Simulation summary

Within r2SCAN+rVV10 with HSE06 band edges, the BeO(10-10) [P63mc]/BaCO3(001) [Pnma] heterointerface, coincidence cell 3 is found to have a valence offset (film less substrate) of -1.60 eV and a conduction offset (film less substrate) of 1.73 eV.

Within HSE06 + SOC, the Mg0.8125Hg0.1875S/Zn0.375Mg0.625S0.1875Se0.75Te0.0625 interface, strained to Zn0.625Cd0.375Se (001) is found to have an electron barrier from the first layer into the second of 0.362 eV, a hole barrier from the first layer into the second of -0.635 eV, a calculated first layer's gap of 3.10 eV and a calculated second layer's gap of 2.83 eV.